{"compound": "GaN", "space_group": "P63mc", "system": "threading screw (c-type) dislocation, Burgers vector [0001], line along [0001], lowest core structure found, dipole array with cores 18 Å apart", "method": "DFT-r2SCAN", "remark": "not checked against measurements", "shortest Ga–N bond in the dislocation core [Å]": 1.88, "longest Ga–N bond length in the core [Å]": 2.18, "homonuclear Ga-Ga bond length at the core [Å]": 2.25, "homonuclear N-N bond length at the core [Å]": 1.48}